Calculated properties

gaseous Te(NH2)2⁻, doublet, anion of: diamidotellurium | ωB97X-D3(BJ) | Te–N distance (center to ligand): 2.231 Å | N-Te-N bond angle: 151 deg
gaseous Te(NHMe)2, name: bis(methylamido)tellurium | ωB97X-D3(BJ) | Te–N distance (center to ligand): 1.992 Å | N-Te-N bond angle: 106 deg
gaseous Te(NH2), name: amidotellurium | ωB97X-D3(BJ) | Te–N distance: 1.966 Å